Crystal	Symmetry	System	Theory	Remark	Result
CuSiAsS	R3m, No. 160	-	r²SCAN	-	Debye characteristic temperature from elastic data 393.8 K
KCaBiI<sub>6</sub>	P312, No. 149	-	GGA-PBEsol	without LO-TO splitting	maximum zone-center phonon frequency (no LO-TO splitting) 183 cm^-1
Sn<sub>2</sub>Si<sub>2</sub>CGe<sub>3</sub>	Pmm2, No. 25	-	r²SCAN	-	mean atomic volume 21 Å³ per atom
MgPt2In	P4/mmm	-	PET-MAD-S 1.6 (machine-learned potential)	-	single-crystal elastic constant C44 67.64 GPa; ν (Hill average) 0.328; polycrystalline longitudinal sound velocity 3.969 km s⁻¹; S-wave velocity of the polycrystalline material 2.008 km s⁻¹; Debye characteristic temperature from elastic data 263.1 K
ε-CoSi	-	-2.4% uniaxial strain along [110]	GFN1-xTB (tight binding)	-	mean atomic volume 11 Å³ per atom
NiPtCu<sub>8</sub>	P4/m, No. 83	+1.6% biaxial strain in the (001) plane	r2SCAN+rVV10+SOC	-	mean atomic volume 12 Å³ per atom
CaAl<sub>2</sub>Se<sub>4</sub>	I422, No. 97	-	optB88-vdW	-	calculated min. direct gap 2.893 eV
RuPt	P4/mmm, No. 123	on the lattice of FePt	HSE	without LO-TO splitting	maximum zone-center phonon frequency (no LO-TO splitting) 208 cm^-1
TiRh<sub>2</sub>	Cmmm, No. 65	+1% biaxial strain in the (001) plane	HSE	-	D(E) averaged from about 0.2 eV below to about 0.2 eV above E<sub>F</sub> 0.467 states/eV per atom; strain-induced change in total energy 2.933 meV atom⁻¹; half-trace of the in-plane stress tensor (compression negative) 3.369 GPa
Ba<sub>4</sub>Se<sub>2</sub>BrCl<sub>3</sub>	Cm, No. 8	-	GGA-PBEsol	-	B<sub>0</sub> 33 GPa
LaNi<sub>2</sub>Si	Pmmn, No. 59	-	SOGGA	-	formation energy -0.7 eV atom⁻¹
BaSrSbI	R3m	-	HISS	-	calculated band gap 1.9 eV
MgRuPdIn	F-43m	-0.8% biaxial strain in the (111) plane	optB88-vdW	-	mean atomic volume 16 Å³ per atom
In<sub>2</sub>CoNiSb<sub>2</sub>	R3m, No. 160	-	N12	-	calculated band gap 0.0 eV
AgGaP<sub>2</sub>Se<sub>6</sub>	C2, No. 5	-	r2SCAN+D3(BJ)	-	average distance between each Se atom and its closest neighbour 2.198 Å
V<sub>2</sub>MoIr	Fm-3m, No. 225	-	GGA-PBEsol	without LO-TO splitting	maximum zone-center phonon frequency (no LO-TO splitting) 227 cm^-1